Al at the Σ7 (321)[-111] symmetric tilt grain boundary in fcc Rh, substituting for Rh, 1.23 solute atoms per nm²
functional: DFT (r2SCAN)
minimum Al-Rh distance: 2.44 Å
Al solute Bader net charge: 2.09 e
GB expansion along the plane normal, referenced to the clean GB: -0.02 Å